When the [1-10] step on the (110) surface of Ta (tantalum) [No. 229] (no reconstruction, monolayer-high, from the (7 7 -2) vicinal surface with 11.5 Å wide terraces) is calculated with r2SCAN+rVV10 on rescaled PBEsol geometries (remark: this method missed its lab check), the ledge formation energy per edge repeat unit is 961 meV and the ledge energy per unit length is 205.8 meV/Å.
We ran harmonic transition-state theory on optB88-vdW//rev-vdW-DF2 on the reaction MoCl4* → MoCl3* + Cl* on Mo(110) precovered with 7.1 NH per nm² (1.12 nm² cell) (remark: the same calculation in rev-vdW-DF2 missed its lab check on clean surfaces' barriers; the layer rearranges into a higher form than its reference, and a lower one may exist; it may split as it lands; the layer has a lower arrangement that the search missed; the barrier may be far too high, as the path may not begin at the reactant's lowest pose; the search may have missed a lower arrangement of the layer; may be too fast, as any rise to the separated fragments isn't counted) and found that its log10(k$_{1}$/s⁻¹), forward step, T = 200 °C is 7.8, its log10(k$_{1}$/s⁻¹), forward step, T = 300 °C is 8.6 and its log10(k$_{1}$/s⁻¹), forward step, T = 400 °C is 9.3.
We ran optB88-vdW//r2SCAN+rVV10 on the reaction O-H* + Si2H6 → O-SiH2(SiH3)* + H2 on amorphous SiO2 with 4.1 OH per nm² (1.45 nm² cell) (remark: r2SCAN+rVV10 missed its lab check on barriers; one patch of a glass that a learned potential made; the slab has a lower form) and found that its activation barrier relative to the adsorbed state is 1.60 eV and its transition-state energy referenced to the reactants at infinite separation is 0.90 eV.
We ran ωB97M-V//ωB97X-D3(BJ) on the gas-phase dissociative electron attachment e⁻ + SnCl3(OEt) → SnCl3 + OEt⁻ (remark: not checked against measurements) and found that its 0 K thermochemical limit for the reaction is 1.48 eV.
We ran HSE06 ΔSCF on r2SCAN geometries on F$_{\mathrm{O}}$-Al$_{\mathrm{Hf}}$ in monoclinic hafnium oxide [No. 14] (charge 0, on the O site with 3 Hf at 2.04 to 2.14 Å, atom: Hf with 6 O at 2.03 to 2.22 Å and 1 F at 2.16 Å, 2.2 Å from the defect) (remark: such values missed their lab check, which had only other elements; the frozen core may make Hf's shifts 10 to 20% too large) and found that its Hf 4f core-electron binding energy shift (ΔCEBE) relative to the pristine lattice is 0.34 eV.
We ran harmonic transition-state theory on r2SCAN+rVV10//rev-vdW-DF2 on the reaction CH3NH2* → CH3* + NH2* on Si-terminated NbSi2(10-12) (remark: the same calculation in rev-vdW-DF2 missed its lab check on barriers) and found that its log10 k$_{b}$ (s⁻¹ per site, unit coverages) at 300 °C is -12.5 and its log10 of the fraction of gas-phase collisions with the surface that lead to reaction at 300 °C is -5.9.
We ran r²SCAN on P$_{\mathrm{Si}}$-N$_{\mathrm{O}}$ in hafnon (hafnium silicate) (charge -2, Cs symmetry, local vibrational mode: the 2nd highest of 3, in a phonon gap) (remark: its lab check passed, but had no case like this) and found that its wave number within the harmonic approximation is 784 cm^-1.
When Te-doped polar orthorhombic ZrO$_{2}$ (Pca2₁) with Te on 6.25% of cation sites (unstressed, disorder represented by a single Zr$_{30}$Te$_{2}$O$_{64}$ quasirandom cell) is calculated with r²SCAN (remark: not checked against measurements), the calculated energy band gap (counting any defect levels) is 3.6 eV.
When an adatom of F on free-standing monolayer 1T-ZrSe2 is calculated with r2SCAN+rVV10 (remark: depends on the cell's size; not checked against measurements), the binding energy of the free neutral atom to the sheet (positive if bound) is 3.13 eV.
We ran r2SCAN+rVV10 on the Ba$_{4}$Zr$_{3}$O$_{10}$ member of the Ruddlesden-Popper homologous series (fully relaxed, space group I4/mmm) (remark: not checked against measurements) and found that its O character of the VBM is 0.99, its Zr contribution to the conduction band minimum is 0.89 and its Ba contribution to the conduction band minimum is 0.07.
We ran r²SCAN on interstitial H in cubic Y2O3 [Ia-3] (charge +1) (remark: such values missed their lab check) and found that its O 1s XPS binding energy shift from the pristine host (initial-state approximation, one atom 3.7 Å away from the defect center) is 0.41 eV, its O 1s XPS binding energy shift from the pristine host (initial-state approximation, one atom 3.9 Å away from the defect center) is 0.37 eV and its O 1s XPS binding energy shift from the pristine host (initial-state approximation, one atom 4.1 Å away from the defect center) is 0.39 eV.
We ran DFT-LDA on ZB AlN containing 2.08% boron (cation basis) (unstressed, disorder represented by a single Al$_{47}$BN$_{48}$ quasirandom cell) (remark: not checked against measurements) and found that its relative energy with respect to the wurtzite phase is 44.2 meV per formula unit.
When the reaction Ir(EtCp)(cod)* → Ir(cod)* + (EtCp)* on Ir(111) precovered with 1.2 (EtCp) per nm² (1.61 nm² cell, cod: 1,5-cyclooctadiene) is calculated with r2SCAN+rVV10//rev-vdW-DF2 (remark: the same calculation in rev-vdW-DF2 missed its lab check on clean surfaces' barriers; the barrier may be too high, as the path starts above the reactants' lowest state; the saddle is mainly another motion than the bond's breaking; it binds differently on the clean surface; the clean surface's value is doubtful), the E$_{TS}$(covered) − E$_{TS}$(clean), both relative to the gas phase is 0.46 eV.
When an O atom (in HO2; bonded to H and O) of reacted O3 (split into OH (with H from the slab, on Si) and HO2 (with H from the slab, on Si)) on 4H-SiC(0001), with one H on each top Si atom (coverage 1.02 per nm²) is calculated with PBEsol ΔSCF on r2SCAN+rVV10 geometries (remark: other products may be lower; less sure, as electrons probably drifted into a level that the hole pulls down), the binding energy E$_{b}$ of the oxygen 1s level with respect to the vacuum level of the surface without adsorbates (calibrated to one measured line) is 538.63 eV.
We ran HISS on O-site vacancy in 5:1 In:Zn amorphous oxide (cation atomic ratio) (mean over samples) (remark: a learned potential made the glass; not checked against measurements; some of its traps are shallow in r2SCAN, and may ionise in a larger cell) and found that its E$_{C}$ − ε(+2/0) with each charge state at its lowest-energy site is -0.35 eV.
We ran optB88-vdW//rev-vdW-DF2 on CH$_{3}$N(CH$_{2}$)CCH$_{2}$(ads) → CH$_{2}$CN(CH$_{2}$)CH$_{2}$(ads) + H(ads) on Si-terminated NiSi$_{2}$(111) (remark: the same calculation in rev-vdW-DF2 missed its lab check; the barrier may be too low, as DFT didn't follow the whole path) and found that its energy barrier for the surface reaction from the adsorbed initial state is 0.91 eV.
When the initial uptake of tetrakis(dimethylamido)hafnium with no inhibitor on clean W(110) vs. amorphous Ta$_{2}$O$_{5}$ with 4.7 OH/nm² (P$_{prec}$ = 10 Pa) is calculated with transition-state theory on rev-vdW-DF2//r2SCAN+rVV10 (no better than guessing on published processes) (remark: this method missed its lab check on sticking probabilities; first steps on ideal surfaces, not a film's selectivity; one patch of a glass that a learned potential made; the slab has a lower form; this approach missed its lab check on selectivity; uptake on Ta2O5 may be too high; uptake on W(110) may be too high), the log10 uptake rate on W(110) minus log10 uptake rate on Ta$_{2}$O$_{5}$ at 150 °C is 0.0, the log10 uptake rate on W(110) minus log10 uptake rate on Ta$_{2}$O$_{5}$ at 250 °C is 0.0 and the log10 uptake rate on W(110) minus log10 uptake rate on Ta$_{2}$O$_{5}$ at 350 °C is 0.0.
When P at the Rh(111)/TaN(0001) coincidence interface with Ta-terminated WC-type TaN (areal solute density 1/1.00 nm⁻², commensurate 16:13 surface cells, θ = 13.9°, ε(TaN) = 1.5%, 1.5%) is calculated with r²SCAN (remark: not checked against measurements; an idealized interface, with no sites tried inside the TaN), the solute segregation energy to the lowest-energy site from a substitutional site in bulk Rh (negative if bound) is -0.71 eV.
When the metathesis reaction MoOF4 + AlCl3 → MoOClF3 + AlCl2F in the gas phase is calculated with ωB97X-D3(BJ), the change in entropy from reactants to products at 298 K and 1 bar is 20.0 J/(mol K) and the zero-point energy correction to the reaction enthalpy is -0.1 kJ mol⁻¹.
We ran r2SCAN on PBEsol geometries on Re randomly substituted for Al in AlRe$_{2}$ [No. 139] (Al-site fraction 19%, overall site fraction 6.2/100) and found that its approximate Al share of the projected DOS at the Fermi level is 1 % and its approximate Re share of the projected DOS at the Fermi level is 99 %.
We ran DD-PBE0 on HSE06 geometries on Co$_{\mathrm{i}}$-Al$_{\mathrm{Si}}$ in diamond cubic silicon [No. 227] (charge 0, spin 1, about C3v symmetry, nucleus: Si with 4 Si at 2.36 to 2.39 Å and 1 Co at 2.77 Å, 2.77 Å from the atom with the most spin, mean of 3 alike) and found that its atomic spin population (Voronoi partitioning) is 0.000 electrons.
When two-step thermal ALD of IrSi on the Si termination of IrSi(011) (axis convention b < a < c) with the Ir(CH$_{2}$CHCH$_{2}$)(CO)$_{3}$ half-cycle followed by the Si$_{3}$H$_{8}$ half-cycle (doses: 10 Pa for 2 s then 100 Pa for 10 s, with 5 s purges) is calculated with a mean-field microkinetic model on RPBE//rev-vdW-DF2 (worse than guessing on published processes) (remark: this model missed its lab check; growth from the precursor alone may be false; the model has no sink for the precursor's carbon, so any that stays limits growth; self-limited growth, off the film's composition, with solid C favoured; not yet steady), the net Ir loading per cycle at T = 200 °C is 0.30 atoms/nm² and the net Si loading per cycle at T = 200 °C is 0.070 atoms/nm².
When the gas-phase dissociation Si(OMe)2(OtBu) → Si(OMe)(OtBu) + OCH3 is calculated with ωB97M-V//ωB97X-D3(BJ) (remark: not checked against measurements), the BDE(0 K) is 2.64 eV.
When an inhibitor layer of trichloro(propyl)silane (bound by Si(nPr)Cl3 + H* → SiC3H7Cl2* + HCl) on amorphous Al2O3 with 7.2 OH per nm² (1.11 nm² cell) is calculated with optB88-vdW//r2SCAN+rVV10 (remark: r2SCAN+rVV10 missed its lab check on layers' densities and losses; one patch of a glass that a learned potential made; the slab has a lower form), the number of molecules per unit area at saturation (until sites run out or further molecules gain over 0.8 eV less than the first) is 2.7 molecules per nm².